Computed values

Within r2SCAN+rVV10, Hf$_{23}$N$_{24}$ (No. 166) is found to have an area-weighted mean surface energy from the Wulff construction of 0.68 J m-2, an area fraction of the dominant facet family in the Wulff shape of 80 %, a flatness of the equilibrium crystal shape of 7.4, an elongation of the Wulff polyhedron of 1, a sphericity of the equilibrium crystal shape of 0.50 and a 5 nm particle formation energy of -1.848 eV per atom.